{"compound": "NaFeO2·H2O", "space_group": "P212121", "method": "r2SCAN+rVV10", "volumetric mass density [g/cc]": 3.07, "decomposition energy ΔEd (compound minus competing phases) [meV atom⁻¹]": 25, "E_coh per atom [eV atom⁻¹]": 4.23}
{"compound": "K3Au5Pb", "space_group": "Imma", "method": "r2SCAN", "ΔHf [eV atom⁻¹]": -0.36}
{"compound": "BSO4F", "space_group": "Cc, #9", "method": "HSE06", "computed Eg^dir [eV]": 8.94}
{"compound": "Ga3Nb3Ti2", "space_group": "P63/mcm, #193", "method": "r2SCAN", "volume [Å³/atom]": 16.5}